Simulation summary

We ran DFT (r2SCAN) on Ru3AlGe2 (P4/mmm) and found that its ΔEf is -0.42 eV atom⁻¹.